First-principles data

## BaLi2PH (Cmcm)
r2SCAN shifted to the HSE06 gap results
na(589 nm): 2.76
refractive index at 589 nm for light polarized along b: 3.01
c-axis refractive index at 589 nm: 2.91

## PdTiZr2 (P4/mmm)
r2SCAN results
ΔEf: -0.34 eV atom⁻¹

## Zr2HfSc5 (Pbam)
r2SCAN results
Fermi-level density of states: 1.34 per eV per atom

## C6H18Cl2N6Pt (P2_1/c)
r2SCAN+rVV10 results
energy separation between the two highest valence bands: 0.00 eV

## ReCeH9 (P6_3/mmc)
r2SCAN results
Fermi-level density of states: 0.20 per eV per atom

## NiYbC2 (Amm2)
r2SCAN results
V/N: 11.9 A^3/atom

## barium lithium hydride (Pm-3m)
r2SCAN results
me*: 0.43 m0

## Ga3CuSm (I4mm)
r2SCAN results
plasma frequency ωp: 4.94 eV
root-mean-square Fermi velocity: 8.13 ×10⁵ m/s
product of electrical resistivity ρ and carrier mean free path λ: 18.0 ×10⁻¹⁶ Ω m²
ħω_p,min: 4.05 eV
highest plasma frequency ωp in any direction: 5.33 eV
product of resistivity and electron mean free path along the most favourable axis: 16.5 ×10⁻¹⁶ Ω m²

## ScY3Ba3Te8 (R-3m)
r2SCAN+rVV10 results
CIE L*: 54
CIELAB a*: -6
CIELAB b*: -9
metric chroma C*ab: 11

## GaHf4SiC2 (P-6m2)
r2SCAN results
barycentre of the filled part of the Si 3p band referenced to the Fermi energy: -3.00 eV
C 2p electron count per atom (filled states): 3.3
barycentre of the filled part of the C 2p band referenced to the Fermi energy: -3.60 eV

## LaNaP4O12 (P2_1/c)
r2SCAN results
computed smallest direct band-gap energy Eg,dir: 6.10 eV

## AlCoMg14O16 (P4/mmm)
r2SCAN+U shifted to the HSE06 gap results
refractive index n (λ → ∞): 1.75
ε∞: 3.07
real refractive index (589 nm): 1.77
birefringence in the long-wavelength limit: 0.005
refractive-index anisotropy at 589 nm: 0.006
optical absorption edge at 1 μm⁻¹ (direct transitions only): 5.05 eV

## AsSeS (C2/m)
r2SCAN+rVV10 shifted to the HSE06 gap results
refractive index n (λ → ∞): 3.91
ε∞: 15.3
real refractive index (589 nm): 5.42
birefringence in the long-wavelength limit: 1.122
refractive-index anisotropy at 589 nm: 2.811
optical absorption edge at 1 μm⁻¹ (direct transitions only): 1.24 eV

## HgRb2FrF6 (P2_1/c)
r2SCAN results
average Bader volume of Fr: 40.7 Å³
average Bader volume of Rb: 27.0 Å³
average Bader volume of Hg: 16.3 Å³
average Bader volume of F: 17.8 Å³

## AgFr2F8 (I4/mmm)
r2SCAN shifted to the HSE06 gap results
computed absorption onset energy minus bandgap: 0.09 eV
optical absorption edge at 10 μm⁻¹ (direct transitions only): 2.48 eV
α_direct at λ = 589 nm: 0.00 per μm
ideal PCE at 0.5 μm absorber thickness (direct transitions only): 6.0 %

## FeK3S3 (P2_1/c)
r2SCAN+rVV10 shifted to the HSE06 gap results
refractive index at 589 nm for light polarized along b: 2.10
refractive index at 589 nm nearly normal to the bc plane: 2.10
refractive index at 589 nm at 5° to the c axis: 2.23